Simulation summary

formula  space group  case  method  remark  result
freestanding (100)-oriented tetragonal Hf0.5Zr0.5O2 (P42/nmc) thin film with a thickness of 3 cation layers  -  indices in the a, b, c = 3.6, 3.6, 5.2 Å setting, Hf/Zr alternating plane by plane, adsorbate-free  r2SCAN on r2SCAN+rVV10 geometries  not checked against measurements  E_rel of the parent crystal (reference: bulk monoclinic P21/c) 113.7 meV per cation
neutral Pd atom interacting with a neutral Cs atom in vacuum  -  lowest electronic state found, head-on collision, vs. center-of-mass energy  scalar-relativistic LDA  not checked against measurements  minimum interatomic separation R_min in a collision at 1000 eV 0.723 angstrom; minimum interatomic separation R_min in a collision at 3000 eV 0.523 angstrom
Si-N bond breaking by acid hydrolysis (H3O⁺ in water, Si3N4 cluster model Si(NHSiH3)(NH2)2-NHSiH3)  -  3 additional explicit water molecules, 1 M etchant, associative mechanism  PBE0-D3(BJ)/SMD//B3LYP-D4  this method missed its lab check; in ωB97M-V/SMD it lies below a neighboring minimum, so is no barrier from that side  Gibbs free energy change at 25 °C from the separated reactants to the third transition state (3 H transfers) -9.1 kJ/mol; Gibbs free energy change at 25 °C from the separated reactants to transition state 4 (H-transfer step) -5.9 kJ/mol
W(110) (clean surface)  -  ordered monolayer of the alcohol C8H18O (R-OH → RO* + ½ H2, R = octyl)  r2SCAN+rVV10 on rev-vdW-DF2 geometries  this kind of calculation missed its lab check  energetically most favorable coverage on a per-molecule basis (out of 3.54, 4.04 and 4.72) 3.54 molecules/nm²
reaction [SiO(OH)3]⁻ + C3H6O3 ⇌ [Si(C3H4O3)(OH)3]⁻ + H2O in aqueous solution  -  ligand, in any protonation state: L-lactate  DLPNO-CCSD(T)/CBS//B3LYP-D4 plus ωB97M-V/SMD solvation with no outer waters  not checked against measurements, and ωB97M-V/SMD's mean absolute error on binding constants is 8.1 log units  logarithmic equilibrium constant log K at 25 °C 10.0
MoCl5 on bare alpha-Al2O3(0001)  -  coverage 0.73 per nm², reacted: split into MoCl4 (on Al and O) and Cl (on Al), 1 Mo-Cl bond opened  r2SCAN+rVV10  not checked against measurements; other products may be lower  E_ads for reactive adsorption from the gas phase (negative if exothermic) -3.15 eV
Sn substituting for In, with H added, near the a-HfO2/a-In2O3 interface  -  3.0 Å deep in a-In2O3, measured from interface 1  r²SCAN  one site in one model; a metastable level in HSE06; the glass itself may hold the carrier; includes a wider rearrangement of the stack; the same calculation in HSE06 missed its lab check  trap energy E_T − E_V for the +4/+3 transition, with respect to the a-In2O3 valence band 1.07 eV
amorphous gallium-zinc oxide (1:5 Ga:Zn)  -  Ga atom (neighbours O at 1.83, 1.85 and 1.87 Å; nearest metal Zn at 2.68 Å; 1.53 Å from the defect) with the most spin in its sphere at an O vacancy (charge +1; the missing O was bonded to 1 Ga and 3 Zn; nearest metals Ga at 1.5 Å, Zn at 1.9 Å, Zn at 2.2 Å, Zn at 2.3 Å and Zn at 3.4 Å)  HSE06 on r2SCAN geometries  not checked against measurements; a learned potential made the glass; this method's Ga and In couplings were 30 to 70% too small in two measured radicals; the isotropic part lacks core polarization; this form is never the stable one in HSE06  A_iso(⁶⁹Ga) 1102 MHz; gallium-69 principal hyperfine value of least magnitude 1029 MHz; principal value of A(⁶⁹Ga) with the second-largest magnitude 1034 MHz; ⁶⁹Ga HFC tensor principal value of greatest magnitude 1245 MHz
gas-phase Mo(OH)⁺ production via e⁻ + Mo(OH)2 → Mo(OH)⁺ + OH + 2e⁻  -  -  r2SCAN-D4//ωB97X-D3(BJ)  not checked against measurements  0 K thermochemical threshold energy 11.95 eV
Pca2₁ ZrO2 with 12.5% Al on cation sites and 6.25% F on anion sites  -  stress-free, single Zr28Al4O60F4 special quasirandom structure, collective polarization reversal through the nonpolar tetragonal intermediate  PBEsol  not checked against measurements; the polar phase is strongly distorted; a more distorted form of the stress-free polar phase is lower  activation barrier for ferroelectric switching 34.6 meV per formula unit; relative energy of the reversed state (initial state = 0, dopants not redistributed) 27.7 meV per formula unit; ½ΔP on switching, c-axis component 29.6 μC/cm²
LuPd2Si  No. 62  r2SCAN-relaxed structure, c < b < a  HSE06  -  ballistic conductance per unit area across the (001) plane 0.182 ×10¹⁵ S/m²; ballistic conductance per unit area across the (100) plane 0.201 ×10¹⁵ S/m²; ballistic conductance per unit area across the (010) plane 0.337 ×10¹⁵ S/m²; ballistic conductance per unit area across the (110) plane 0.268 ×10¹⁵ S/m²; ballistic conductance per unit area across the (101) plane 0.200 ×10¹⁵ S/m²; ballistic conductance per unit area across the (011) plane 0.251 ×10¹⁵ S/m²
rutile SnO2  No. 136  tin-site manganese  DD-RSH-CAM  -  closest manganese–oxygen distance, charge state +2 1.91 angstrom; magnitude of the Mn displacement from its lattice site for defect charge +2 0.00 angstrom; closest manganese–oxygen distance, charge state +1 1.84 angstrom; magnitude of the Mn displacement from its lattice site for defect charge +1 0.16 angstrom; closest manganese–oxygen distance, charge state 0 1.94 angstrom; magnitude of the Mn displacement from its lattice site for defect charge 0 0.00 angstrom